Simulation summary

Compound  Space group  System  Functional  Result
Ta3Cr  P4/mmm  (110) surface, 4.5 Å film  DFT-PBEsol  surface energy 2.75 J/m²
Ti6ZnBi  P-6m2  neutral Ti vacancy (site 2 of 2), 24-atom cell, from the pure elements  MACE-MPA-0 (machine-learned potential)  formation energy 1.39 eV